Computed values

amorphous In-Ga-Zn-O (In:Ga:Zn = 2:3:1), O atom (bonded to 2 In, 1 Ga and 1 Zn at 1.88 to 2.51 Å), sample 4, generated by quenching, no defect introduced by LAK on r2SCAN geometries (remark: such values missed their lab check; a learned potential made the glass) → nuclear quadrupole coupling constant C_Q of ¹⁷O -4.54 MHz
polar orthorhombic ZrO$_2$ (space group Pca2_1) with 6.25% of the cations replaced by La and 3.12% of the anions replaced by Cl, unstressed, disorder represented by a single Zr$_{30}$La$_2$O$_{62}$Cl$_2$ quasirandom cell by HSE (remark: not checked against measurements) → theoretical electronic band gap (counting any defect levels) 5.37 eV
low-density a-InGaZnO$_4$ model with ρ = 5.53 g·cm⁻³, Zn atom (neighbours O at 1.90 and 1.96 Å; H at 1.55 Å; nearest metal Zn at 2.98 Å; 1.55 Å from the defect) at an O vacancy holding two H (charge 0; as two H on metals; the missing O was bonded to 3 In and 1 Ga; nearest metals Ga at 1.9 Å, In at 2.3 Å, In at 2.4 Å, In at 2.8 Å and Zn at 3.3 Å) by HSE06 on r2SCAN geometries (remark: such values missed their lab check; a learned potential made the glass; includes a lasting rearrangement of the glass) → QCC C_Q for Zn-67 47.6 MHz, quadrupolar asymmetry parameter η$_Q$ 0.80
La$_2$Hf$_2$O$_7$ glass, reaction Hf-O + H2 → Hf-H + H-O of one molecule with one Hf-O bond, at one 2.15 Å bond picked for a low transition state and for a low product, with the attacked Hf bonded to 6 O, and the leaving O to 2 Hf and 2 La at angles of 90°, 123° and 126° to the bond by r2SCAN on r2SCAN+rVV10 geometries (remark: not checked against measurements; a learned potential made the glass; other bonds change too; the search is unsure in glasses with a metal; the energy may include a settling of the glass) → ΔE(free molecule + empty glass → pre-reaction complex) 0.54 eV
an O vacancy with added N near the interface of amorphous HfO2 on amorphous InGaZn4O7, 0.2 Å into the amorphous HfO2 from interface 1 by TASK (remark: one site in one model; the passivant doesn't stay bonded at the defect; a nearby site is lower; a lower state of another sort isn't counted; includes a wider rearrangement of the stack; the same calculation in HSE06 missed its lab check) → (+5/+4) charge transition level above the a-InGaZn$_4$O$_7$ VBM 0.96 eV, (+5/+2) charge transition level above the a-InGaZn$_4$O$_7$ VBM 0.77 eV
In vacancy near the interface of HfO$_2$ on In-terminated InAs(001), 6.7 Å into the InAs from interface 2, the lower cation-terminated (001) face of InAs against HfO2, at a site bonded to 4 As by HSE (remark: one site in one model; the defect moves or rebonds away from this site; this method missed its lab check) → 115In isotropic hyperfine interaction at the main spin-bearing atom, charge state +2 2929.2 MHz
unpassivated (110) face of rutile-structured TiO$_2$, ordered monolayer of the carboxylic acid C12H22O2 (R-COOH → RCOO* + H*, R = undec-10-enyl, H* on a surface anion) by rev-vdW-DF2 (remark: this kind of calculation missed its lab check; sensitive to the slab's thickness; at one density or more, not every molecule is bonded to the surface; at one density or more, protons moved, so the layer isn't quite the equation's product) → coverage Γ of lowest E per molecule (tested at 2.61, 3.49 and 5.23) 2.61 molecules/nm²
amorphous Na2Si2O5, one N2 molecule, at one cell's bottleneck, in a ring of 2 Na, 4 Si and 6 O atoms, centred 2.23 Å from the nearest atom of the undisturbed glass, closest contact N to Na 2.44 Å by r2SCAN on r2SCAN+rVV10 geometries (remark: not checked against measurements; a learned potential made the glass) → permeation energy barrier ΔE$_{perm}$ (top of the easiest pathway through the glass, with the free gas as zero) 1.50 eV, migration energy E$_m$ (deepest site to the peak of the lowest-barrier path across the glass) 1.60 eV
adsorbate-free Mo(110), C atom (in C2H6N; bonded to 3 H and N; one of 4 alike) of the adsorbed product of the step Ti(NMe2)3* → Ti(NMe2)2* + NMe2* (earlier: Ti(NMe2)4 dissociates at its bond to NMe2), at a coverage of 0.89/nm² by r2SCAN+rVV10 (remark: the product may have lower forms) → shortest C–H bond length 1.09 Å, d$_{max}$(C–H) 1.10 Å, length of the C–N bond 1.47 Å, vertical position with respect to the top non-H surface atom prior to adsorption 2.9 Å
GaN:Mg,Hf (16.7 and 16.7 cat%, respectively), layered hexagonal structure with the layers fixed flat, film constrained in plane to the (0001) net of the wurtzite phase, equibiaxial strain 0%, alloy modeled by one Ga$_{32}$Mg$_8$Hf$_8$N$_{48}$ SQS by r2SCAN+rVV10 (remark: the same calculation in HSE06 missed its lab check) → theoretical electronic band gap (counting any defect levels) 1.98 eV
Ti (space group P63/mmc), free-standing 0.45 nm thick (10-11) film, 4 atomic layers, both faces Ti-terminated and cut 0.37 Å above the next layer by PBEsol on rescaled r2SCAN geometries → largest atomic moment, m$_{max}$ 0.51 μ_B, minimum local magnetic moment (negative if antiparallel to the largest) -0.51 μ_B, signed sum of atomic magnetic moments in the 4-atom cell 0.00 μ_B
HfZrO$_4$ (space group Pc), lanthanum–tantalum complex (LaHf–TaHf), polar orthorhombic phase, Hf and Zr in alternate (001) planes, charge -2, atom: O with 1 Ta at 2.06 Å, 2 Zr at 2.09 to 2.33 Å, 1 La at 2.29 Å and 2 O at 2.36 to 2.40 Å, 2.1 Å from the defect by HSE06 ΔSCF on r2SCAN geometries (remark: such values missed their lab check; the ground state's spin is unsure) → O 1s core-level shift relative to the same site in the perfect crystal -0.22 eV, O 1s core-level shift with respect to the site-averaged pristine bulk value -0.46 eV
amorphous gallium zinc oxide with an atomic Ga:Zn ratio of 2:1, O atom (bonded to 3 Ga; 3.35 Å from the defect) at an O vacancy holding one H (charge -1; as H on metal; the missing O was bonded to 2 Ga and 1 Zn; nearest metals Zn at 1.8 Å, Ga at 1.8 Å, Ga at 2.4 Å, Ga at 3.0 Å and Ga at 3.2 Å) by r²SCAN (remark: not checked against measurements; a learned potential made the glass; it may ionize in a larger cell; metals trap two of the electrons; without the cell's charged background, about 0.2 eV higher per unit of positive charge; with the core hole its sign may differ) → O 1s XPS binding energy shift (initial-state approximation) referenced to the mean of all O sites in the defect-free film 0.10 eV, change in the atom's initial-state O 1s binding energy on introducing the defect 0.03 eV
amorphous In-Ga-Zn-O (In:Ga:Zn = 3:1:2), O atom (bonded to 1 In, 1 Ga and 1 Zn; to 1 In, 1 Ga and 2 Zn without the defect; 3.14 Å from the defect) at interstitial H (charge +1; as a hydroxyl; nearest metals Zn at 2.4 Å, Zn at 2.5 Å, Zn at 2.7 Å, Zn at 2.8 Å and Ga at 3.1 Å) by LAK on r2SCAN geometries (remark: such values missed their lab check; a learned potential made the glass) → nuclear quadrupole coupling constant C_Q of ¹⁷O 4.79 MHz
bare Nb(110) substrate, ordered monolayer of the amine C8H19N (R-NH2 → RNH2*, R = octyl), 4.34 molecules/nm², 1 per cell by rev-vdW-DF2 (remark: this kind of calculation missed its lab check; such changes were mostly too negative) → work-function modification Δϕ due to the coating -2.58 eV
hydroxylated (101) face of α-cristobalite SiO$_2$ with 4.9 OH nm⁻² present as single silanols, band of the bend of OH bonded to Hf and Si (mixed with the Si-O stretch of O bonded to Hf and Si; 2 modes per cell) at the reacting site after the step O-HfCl3* + MeNH2 → O-HfCl2(NHMe)* + HCl (earlier: HfCl4 binds at O-H and loses Cl as HCl), cell covering 1.6 square nanometres by r2SCAN+rVV10 (remark: such values missed their lab check in r2SCAN+rVV10; the product may have lower forms) → ν̃_harm of the band's lowest-wavenumber component 1025 1/cm, harmonic wave number of the uppermost mode in the band 1045 1/cm, harmonic wavenumber ν̃ probed by a surface-normal electric field 1044 1/cm, harmonic wavenumber for an electric field parallel to the surface 1030 1/cm